Calculated properties

DFT-PBEsol predicts that CdK₂SiTe₄ [I4̄2m] (under +2.4% shear between [110] and [001]) (remark: doubtful) has an εs of 10.8.